| Compound | Space group | System | Functional | Remark | Residual resistivity per at.% of excess Au in the dilute limit, with Al vacancy as the compensating defect at the 2e Al site whose nearest neighbor is Au at 2.59 Å [μΩ-cm] |
|---|---|---|---|---|---|
| AlAu | P21/m | lattice parameter β = 92 deg | PBEsol + defect scattering theory | not checked against measurements; this defect holds the excess only below a site fraction of about 8e-07 at 400 °C | 21.8 |